ScTiMn4 intermetallic (F-43m, #216), (111) biaxial strain, ε = -3%
functional: GGA-PBEsol
net magnetic moment μ: 0.23 μB/atom

FeNi5Ga2 (I4/mmm)
functional: GGA-PBEsol
net magnetic moment μ: 0.49 μB/atom

Co5Al3 intermetallic (Im-3m, #229)
functional: PBEsol+SOC
net magnetic moment μ: 0.52 μB/atom

RuGe (ruthenium germanide) (P6/mmm, #191), cell parameters taken from FeGe
functional: r2SCAN+SOC
net magnetic moment μ: 0.43 μB/atom

Ru2Ni3 intermetallic (C2/m, #12)
functional: PBEsol+SOC
net magnetic moment μ: 0.20 μB/atom

LaCo2Al intermetallic (R-3m, #166), cell parameters taken from LaPd2Al
functional: mBEEF
net magnetic moment μ: 0.77 μB/atom

tau-MnAl, (110) biaxial strain, ε = -1.6%
functional: HSE
net magnetic moment μ: 1.82 μB/atom

TiNbF6 (titanium niobium fluoride) (Fm-3m, #225)
functional: WC
net magnetic moment μ: 0.38 μB/atom

MoTeS4 (P2/m, #10), (100) biaxial strain, ε = +1%
functional: PBEsol+SOC
net magnetic moment μ: 0.00 μB/atom

MnGa intermetallic (P2_13, #198)
functional: PBEsol+SOC
net magnetic moment μ: 1.41 μB/atom

Rb2LiMoF6 (Fm-3m)
functional: HISS
net magnetic moment μ: 0.30 μB/atom

Hf2FeCu intermetallic (Fm-3m, #225)
functional: AM05
net magnetic moment μ: 0.07 μB/atom

Fe2Co intermetallic (I4/mmm, #139), pressure: 16 GPa
functional: PBEsol+SOC
net magnetic moment μ: 2.28 μB/atom

MnIrPtAl intermetallic (F-43m, #216)
functional: WC
net magnetic moment μ: 1.11 μB/atom

Cu2AlGa3O8 (copper aluminum gallium oxide) (R-3m, #166)
functional: v2-sregTM
net magnetic moment μ: 0.14 μB/atom

NbVF6 (niobium vanadium fluoride) (I4/mmm, #139), under uniaxial strain of +1% in the [110] direction
functional: rMS-RPBEl
net magnetic moment μ: 0.00 μB/atom

MoHgInF6 (P312)
functional: HISS
net magnetic moment μ: 0.11 μB/atom

ZrFe3Co2 intermetallic (Imm2, #44)
functional: HSE
net magnetic moment μ: 1.97 μB/atom

VPdPt2 intermetallic (P4/mmm, #123)
functional: WC
net magnetic moment μ: 0.31 μB/atom

Ru7Al2 (P-3m1), on the lattice of Fe7Al2
functional: r²SCAN
net magnetic moment μ: 0.22 μB/atom

PbVO2H (P4/mmm)
functional: GGA-PBEsol
remark: not the ground state
net magnetic moment μ: 0.28 μB/atom

Mn2CoZn intermetallic (P4mm, #99), pressure: 5 GPa
functional: HSE12s
net magnetic moment μ: 2.71 μB/atom

Rh2NiSb (rhodium nickel antimonide) (I4/mmm, #139)
functional: WC
net magnetic moment μ: 0.09 μB/atom

VCrPt4 intermetallic (Pmmm, #47)
functional: HSE
remark: doubtful: the cells may be in different spin or electronic states, so their differences needn't come from the stated change
net magnetic moment μ: 0.75 μB/atom